Computed values

| crystal | space group | system | functional | remark | result |
|---|---|---|---|---|---|
| amorphous Ga2O3 | - | Ga atom (with a share of the trapped electrons; neighbours O at 1.91, 1.93 and 2.10 Å; nearest metal Ga at 2.48 Å; 3.69 Å from the defect) at interstitial H (charge -1; as a hydroxyl; nearest metals Ga at 2.4 Å, Ga at 2.7 Å, Ga at 3.6 Å, Ga at 3.7 Å and Ga at 3.7 Å) | HSE06 on r²SCAN geometries | such values missed their lab check; a learned potential made the glass; metals trap two of the electrons, and in HSE06 such forms are almost never as stable as charge +1 | C_Q (e²qQ/h) of ⁷¹Ga -37.0 MHz; quadrupolar asymmetry parameter η_Q 0.44 |
| InGaZnO4 in the amorphous phase | - | Zn atom (bonded to 4 O at 1.92 to 2.00 Å), quenched, defect-free, sample ID 8 | HSE06 on r²SCAN geometries | such values missed their lab check; a learned potential made the glass | ⁶⁷Zn quadrupole coupling constant (C_Q) -16.1 MHz |
| Ti-doped antipolar orthorhombic Pbca ZrO2 with 6.25% of the cation sites occupied by Ti | - | Zr30Ti2O64 SQS supercell, one configuration, matched to the polar phase's (111) plane at -3% biaxial strain, own lowest-energy orientation | HSE06 on r²SCAN+rVV10 geometries | not checked against measurements | calculated E_g (counting any defect levels) 4.77 eV |
| Si(110) with a single hydrogen atom chemisorbed on each first-layer silicon atom | - | etch step F2(g) → F (on a further H) + F (on the site's own Si), with the surface's Si-Si (the named bond) and Si-H parted, which frees HF (the first reaction of F2 near the Si-Si back bond of (*Si)(*SiH)2SiF), 1.25 nm² supercell | r²SCAN+rVV10 | its k-points omit Γ, so the gap may be too wide | vacuum-referenced highest occupied eigenvalue of the slab prior to the step -5.45 eV; energy of the lowest unoccupied state of the initial slab, referenced to vacuum -3.37 eV |
| H-transfer step from adsorbed CH2CHCH(CH2)O to the Mo(110) surface, CH2CHCH(CH2)O* → CH2CH(O)CHCH* + H* | - | - | harmonic transition-state theory on optB88-vdW//rev-vdW-DF2 | the same calculation in rev-vdW-DF2 missed its lab check on barriers | decadic logarithm of the forward rate coefficient in s⁻¹ at 200 °C 9.2; decadic logarithm of the forward rate coefficient in s⁻¹ at 300 °C 9.9; decadic logarithm of the forward rate coefficient in s⁻¹ at 400 °C 10.4; base-10 logarithm of the per-site reverse rate constant in s⁻¹ at 300 °C and unit coverages 3.8 |
| clean α-Al2O3(0001) | - | C atom (bonded to 2 H, C and Ga; one of 2 alike) of intact adsorbed GaEt3, coverage = 0.73/nm2 | PBEsol ΔSCF on r²SCAN+rVV10 geometries | its lab check passed, but had no case like this; at best metastable, as a reacted form is lower | C 1s core-level binding energy (CLBE, from the surface's pre-adsorption vacuum level, aligned to one measured peak) 289.31 eV |
| non-crystalline Si3N4 with surface concentrations [NH2] = 4.3 nm⁻² and [NH] = 4.3 nm⁻² | - | etch step (*N)2SiF2 + HCl(g) → (*N)SiClF2 + *NH (HCl breaking the Si-N back bond; once the site has reacted with 1 HF; the site also has a dative bond to *NH), at the Si that starts bonded to F at 1.64, F at 1.68, N at 1.86, N at 1.96 and N at 1.97 Å, whose 1.86 Å bond breaks, 1.16 nm² cell | HSE06-D3(BJ)//r²SCAN+rVV10 | one patch of a glass that a learned potential made; one site of one small amorphous model; the surface is metastable, as it has a lower form | calculated band gap of the thin slab before the reaction step, including surface states 4.63 eV; vacuum-referenced highest occupied eigenvalue of the slab prior to the step -5.87 eV; energy of the lowest unoccupied state of the initial slab, referenced to vacuum -1.24 eV |
| gaseous (bis(trimethylsilyl)amido)diethylindium (InEt2(hmds)) | - | In atom (bonded to N and 2 C), one molecule in free space | r²SCAN ΔSCF on r²SCAN+rVV10 geometries | its lab check passed, but lacked some of these elements; its calibration, in a metal, may not carry over | vacuum-referenced In 3d5/2 core-level binding energy calibrated against one experimental peak 450.26 eV |
| B-substituted wurtzite GaN (20.8% cation-site substitution) | - | cell relaxed to zero stress, single Ga38B10N48 SQS, all units switched together via the layered hexagonal phase | HSE06 on r²SCAN+rVV10 geometries | - | calculated E_g (at the transition state) 2.96 eV |
| amorphous Ga-Zn mixed oxide with a molar Ga-to-Zn ratio of 1:5 | - | O atom (bonded to 4 Zn at 1.97 to 2.03 Å), quenched, defect-free, sample ID 1 | LAK on r²SCAN geometries | such values missed their lab check; a learned potential made the glass | ¹⁷O C_Q 3.60 MHz |
| gas-phase reaction Ir(C5Me5)(chd) + NH3 → Ir(NH2)(chd) + C5Me5H | - | chd: 1,3-cyclohexadiene | PBE0-D3(BJ) | not checked against measurements; the saddle lies below the separated products; the barrier from the reactants' complex may be much higher | enthalpy of activation at 298 K (one step, relative to separated reactants) 167.3 kJ mol⁻¹; S(TS) − ΣS(separated reactants) at 298 K and 1 bar, one step -160 J/(mol K) |
| cobalt (Co) | No. 194 | freestanding NW (wire axis ∥ [10-10], D = 0.56 nm), 10-atom repeat unit, axial transport at 300 K | DFT (PBEsol) | not checked against measurements; a lower magnetic state may have been missed | G_ball (ΔE_F = -0.2 eV) 2.64 G₀; G_ball (ΔE_F = -0.1 eV) 3.47 G₀; G_ball (ΔE_F = +0.1 eV) 4.53 G₀; G_ball (ΔE_F = +0.2 eV) 4.70 G₀ |